First-principles data

Formula; Space group; Method; Result
Pt6Co5Cr; Immm; r²SCAN; "resistivity times mean free path along worst axis 14.4 ×10⁻¹⁶ Ω m²; spin polarisation of current 44 %"
RhPtS4; C2/m; r²SCAN+rVV10; resistivity times mean free path along worst axis 38.4 ×10⁻¹⁶ Ω m²
EuZnSb2; P4/nmm; r²SCAN+rVV10; resistivity times mean free path along worst axis 293 ×10⁻¹⁶ Ω m²
Al2GaAu4Y; R-3m; r²SCAN; resistivity times mean free path along worst axis 38.8 ×10⁻¹⁶ Ω m²
HfScSb; I4/mmm; r²SCAN; resistivity times mean free path along worst axis 20.7 ×10⁻¹⁶ Ω m²
ZnCa2Sb2; Ibam; r²SCAN+rVV10; resistivity times mean free path along worst axis 480 ×10⁻¹⁶ Ω m²
InAuEu; Pnma; r²SCAN; resistivity times mean free path along worst axis 34.3 ×10⁻¹⁶ Ω m²
Zn9Ir4Ti11; Cmmm; r²SCAN; "resistivity times mean free path along worst axis 63.7 ×10⁻¹⁶ Ω m²; spin polarisation of current -2 %"
RuV2Zr2; I4/mmm; r²SCAN; resistivity times mean free path along worst axis 33.1 ×10⁻¹⁶ Ω m²
ScLa2P3; P-3m1; r²SCAN; resistivity times mean free path along worst axis 202 ×10⁻¹⁶ Ω m²
CuFeSc2; P4/mmm; r²SCAN; "resistivity times mean free path along worst axis 11.4 ×10⁻¹⁶ Ω m²; spin polarisation of current 45 %"
Rh2NdSi2; I4/mmm; r²SCAN; resistivity times mean free path along worst axis 18.2 ×10⁻¹⁶ Ω m²
La3Au2Ga3; Cmcm; r²SCAN; resistivity times mean free path along worst axis 32.4 ×10⁻¹⁶ Ω m²
Pd3Rh3Ti2; Pmmm; r²SCAN; resistivity times mean free path along worst axis 12.9 ×10⁻¹⁶ Ω m²
titanium(II) oxide; Pm; r²SCAN+U; resistivity times mean free path along worst axis 215 ×10⁻¹⁶ Ω m²
Pt8Pd2Zr; C2/m; r²SCAN; resistivity times mean free path along worst axis 14.0 ×10⁻¹⁶ Ω m²